Computed values

r2SCAN+rVV10 predicts that orthorhombic Rb2NaI3 [Immm] has a mean Rb Bader volume of 29.8 Å3, a mean Na Bader volume of 11.4 Å3 and a mean I Bader volume of 62.2 Å3. DFT (r2SCAN) gives orthorhombic MgZnGa [Amm2] a mean Mg Bader volume of 6.7 Å3, a mean Zn Bader volume of 18.8 Å3 and a mean Ga Bader volume of 26.8 Å3. r2SCAN+rVV10 predicts that orthorhombic Ba2AlSnS5 [Cmc21] has a mean Ba Bader volume of 25.7 Å3, a mean Al Bader volume of 5.5 Å3, a mean Sn Bader volume of 18.7 Å3 and a mean S Bader volume of 31.2 Å3. DFT (r2SCAN) predicts that ZrTi2Al2 [P4/mbm] has a mean Zr Bader volume of 19.8 Å3, a mean Ti Bader volume of 13.7 Å3 and a mean Al Bader volume of 21.4 Å3. DFT (r2SCAN) predicts that triclinic CaAl2SiO6 [P1] has a mean Ca Bader volume of 11.3 Å3, a mean Al Bader volume of 3.4 Å3, a mean Si Bader volume of 2.7 Å3 and a mean O Bader volume of 14.1 Å3. r2SCAN+U+rVV10 gives RbNaCuBr4 [P-1] a mean Rb Bader volume of 29.3 Å3, a mean Na Bader volume of 9.4 Å3, a mean Cu Bader volume of 14.1 Å3 and a mean Br Bader volume of 40.0 Å3. DFT (r2SCAN) gives orthorhombic ScMg2In [Cmcm] a mean Sc Bader volume of 14.9 Å3, a mean Mg Bader volume of 11.2 Å3 and a mean In Bader volume of 47.3 Å3. DFT (r2SCAN) gives hexagonal YbPdPb [P-62m] a mean Yb Bader volume of 16.7 Å3, a mean Pd Bader volume of 23.9 Å3 and a mean Pb Bader volume of 27.4 Å3. DFT (r2SCAN) gives BaScSe2F [P4/mmm] a mean Ba Bader volume of 26.8 Å3, a mean Sc Bader volume of 10.0 Å3, a mean Se Bader volume of 33.9 Å3 and a mean F Bader volume of 15.0 Å3. r2SCAN+rVV10 predicts that monoclinic Ru4H3BC12O12 [Cm] has a mean Ru Bader volume of 15.3 Å3, a mean H Bader volume of 8.8 Å3, a mean B Bader volume of 6.8 Å3, a mean C Bader volume of 10.3 Å3 and a mean O Bader volume of 19.4 Å3. DFT (r2SCAN) predicts that orthorhombic LaMg2GeN [Cmcm] has a mean La Bader volume of 22.5 Å3, a mean Mg Bader volume of 6.0 Å3, a mean Ge Bader volume of 40.0 Å3 and a mean N Bader volume of 19.9 Å3. r2SCAN+rVV10 predicts that orthorhombic NaTl2PbBr5 [Cmc21] has a mean Na Bader volume of 9.8 Å3, a mean Tl Bader volume of 32.3 Å3, a mean Pb Bader volume of 25.6 Å3 and a mean Br Bader volume of 38.7 Å3.